{"formula": "cubic Cs2LiSbCl6 (111) surface", "sg": "Fm-3m", "xc": "r2SCAN", "ionization potential [eV]": 5.71}
{"formula": "triclinic Lu4Zr3O12", "sg": "P-1", "xc": "HSE06", "calculated bandgap energy [eV]": 5.83}
{"formula": "LiAg2F4", "sg": "Fddd", "xc": "r2SCAN", "remark": "the magnetic order is undecided", "maximum local moment m_max [μB]": 0.31, "saturation magnetization [T]": 0.12, "absolute value of the spin polarization at E_F [%]": 100, "E(lowest non-FM order) − E(FM) [meV per magnetic atom]": 0.0}
{"formula": "tetragonal Ca2PbSiN4", "sg": "I-42m", "xc": "r2SCAN", "net magnetic moment μ [μB per atom]": 0.00}
{"formula": "cubic BaPo", "sg": "Fm-3m", "xc": "the RPA on a second structure type (on r2SCAN's orbitals)", "random phase approximation (RPA) relative energy of the sphalerite-type structure [meV atom⁻¹]": 383, "absolute RPA energy difference from the zinc-blende structure [meV atom⁻¹]": 383}
{"formula": "Mn3SnC", "sg": "Pm-3m", "xc": "r2SCAN", "crystal density [g/cm^3]": 7.17, "energy above the convex hull of competing phases [meV atom⁻¹]": -27, "cohesive energy E_c [eV per atom]": 4.21, "density of states at the Fermi energy [per eV per atom]": 0.77}
{"formula": "monoclinic Cd2Sn2As3P", "sg": "C2", "case": "start: r²SCAN", "xc": "G₀W₀@r2SCAN", "smallest direct quasiparticle gap from G0W0 on top of r2SCAN [eV]": 0.39, "minimum direct gap minus fundamental gap from G0W0 on top of r2SCAN [eV]": 0.00}
{"formula": "Fe3(PO4)2·8H2O", "sg": "C2/m", "xc": "the RPA on the spins' coupling (on r2SCAN+U's orbitals)", "remark": "too small to rank the orders", "FM stabilisation energy in the random-phase approximation (RPA) [meV per magnetic atom]": -3}
{"formula": "trigonal Fe4CoAl (10-10) surface", "sg": "P3m1", "xc": "r2SCAN", "surface energy [J m⁻²]": 2.56}
{"formula": "Bi4O7", "sg": "P-1", "case": "(110) surface", "xc": "r2SCAN+rVV10", "surface energy [J m⁻²]": 0.64}
{"formula": "tetragonal Zn2SnSiP4", "sg": "I-4", "xc": "r2SCAN", "crystal density [g/cm^3]": 4.03, "energy above the convex hull of competing phases [meV atom⁻¹]": 9, "cohesive energy E_c [eV per atom]": 3.38}
{"formula": "HfNb2Mo", "sg": "Immm", "case": "(013) surface", "xc": "r2SCAN", "surface energy [J m⁻²]": 2.36}
{"formula": "CsInH4", "sg": "I41/amd", "xc": "HSE06", "calculated direct band gap [eV]": 5.23}
{"formula": "gahnite (ZnAl2O4)", "experimental value": "linear thermal expansion coefficient 5.95 10⁻⁶/K (gahnite, 313 K), Grüneisen parameter 1.39 (spinel, powder, X-ray diffraction), linear thermal expansion coefficient 8.94 10⁻⁶/K (298 to 1473 K)", "xc": "a learned potential, quasi-harmonic to first order, on a structure that the potential relaxed and DFT didn't", "mean linear thermal expansivity at 300 K calculated with a machine-learned force field (MLFF) [10⁻⁶/K]": 5.3, "linear thermal expansivity α averaged over 300–1000 K with a machine-learned force field [10⁻⁶/K]": 7.2, "MLIP-predicted mode-averaged Gruneisen parameter at T = 300 K": 1.15, "thermal pressure coefficient at 300 K from a machine-learning potential [MPa/K]": 3.39, "linear thermal expansion coefficient along the a axis at 300 K from a machine-learning potential [10⁻⁶/K]": 5.3, "MLIP-predicted axial thermal expansion coefficient α_b at 300 K [10⁻⁶/K]": 5.3}
{"formula": "defect chalcopyrite ZnGa2S4", "sg": "I-4", "xc": "r2SCAN", "calculated bandgap energy [eV]": 2.93}
{"formula": "monoclinic Nb3H2", "sg": "C2/m", "xc": "r2SCAN", "formation energy per atom [eV per atom]": -0.23}